Simulation summary

RPBE gives a Si dangling bond bonded to two C atoms and one N atom near the interface between nitrided SiO2 and 4H-SiC(11-20) (0.6 Å into the 4H-SiC from interface 2, total charge 0, reaction: Si• + HF → Si-F + H) (remark: one path at one site in one model; not checked against measurements) an energy change from the isolated neutral dangling bond and gaseous HF to the initial state of 0.91 eV, an energy at the top of the minimum-energy path relative to the unreacted neutral dangling bond and isolated HF of 1.52 eV, an EFS relative to neutral DB + HF(g) of 0.08 eV and an energy of the separated products relative to the separated reactants of -0.17 eV.
DFT (r2SCAN) gives Sn-doped InGaZnO₄ (R3m, 25% of In sites substituted, 3.1×10²¹ cm⁻³) (Ga and Zn on separate crystal planes, periodically arranged neutral dopants, cell fixed to the undoped r2SCAN one, spin-orbit interaction omitted) (remark: the same calculation in HSE06 missed its lab check) a calculated ΔEg (undoped host, same electron density, jellium background) of -0.003 eV, an optical gap widening in a charged cell of the undoped host with as many extra electrons and a uniform positive background of 1.999 eV, a Drude effective mass of the pure host with as many conduction electrons on a homogeneous positive background of 0.656 m0 and a bare plasma frequency ωp of the dopant-free host with equally many electrons in jellium of 2.54 eV.
rev-vdW-DF2//r2SCAN+rVV10 predicts that tetrakis(dimethylamido)hafnium adsorbed on a full inhibitor layer of butanal (bound by butanal → C4H7O* + ½ H2; 5.9 per nm²), less one molecule per cell, on clean molybdenum (110) surface (1.54 nm² surface unit cell) (remark: not checked against measurements) has an E_ads of the molecule (negative = bound) of -0.63 eV.
transition-state theory on optB88-vdW//r2SCAN+rVV10 predicts that the reaction Ru(C6H6)(chd) → Ru(chd)* + C6H6* (Ru(C6H6)(chd) = (benzene)(1,3-cyclohexadiene)ruthenium) at a full inhibitor layer of butanethiol (bound by BuSH → C4H9S* + ½ H2; 5.7 per nm²) on bare Ru(0001) (1.57 nm² cell, gas at 10 Pa) (remark: not checked against measurements; a surface atom is drawn up, over an unknown barrier; from a constrained structure, not a true saddle; the top may be a constrained point on the way into the layer; with estimated vibrations) has a log10 of the rate constant from the adsorbed state in s⁻¹ at 250 °C of -54.3.